DFT results

crystal  space group  case  functional  result
Mn₂C  Pnnm  -  r²SCAN+rVV10  density of states within about 0.2 eV of the Fermi level 0.444 states/eV per atom; spin polarisation near the Fermi level -13.93 %; largest spin moment on one atom 2.638 μB
NiCu2Al3  Cmmm  on the lattice of PtCu2Al3  DFT-PBEsol  density of states within about 0.2 eV of the Fermi level 0.268 states/eV per atom; resistivity times mean free path, ρλ (mean over directions) 11.06 10⁻¹⁶ Ω m²
Heusler LuCu₂In  -  -  DFT-r2SCAN  density of states within about 0.2 eV of the Fermi level 0.316 states/eV per atom; mean Fermi velocity 7.496 10⁵ m/s; Drude plasma energy (mean over directions) 5.339 eV; resistivity times mean free path, ρλ (mean over directions) 13.39 10⁻¹⁶ Ω m²
In₂S  Cmcm  -3% biaxial strain in the (001) plane  r²SCAN+D4+SOC  density of states within about 0.2 eV of the Fermi level 0.201 states/eV per atom; mean in-plane stress, positive in tension -4.973 GPa
rock-salt HgS  Fm-3m  -  r²SCAN-L  density of states within about 0.2 eV of the Fermi level 0.471 states/eV per atom; mean Fermi velocity 4.799 10⁵ m/s
GeSn₉  R3m  +3% biaxial strain in the (0001) plane, other dimensions held  DFT-HSE06  density of states within about 0.2 eV of the Fermi level 0.051 states/eV per atom; energy relative to the unstrained cell 19.80 meV/atom; mean in-plane stress, positive in tension 2.898 GPa
Na₂Cu₂SnTe₄  C2/m  -  BEEF-vdW  density of states within about 0.2 eV of the Fermi level 0.423 states/eV per atom
Hf₂V₂CN₃  Cmmm  -  optPBE-vdW  density of states within about 0.2 eV of the Fermi level 0.559 states/eV per atom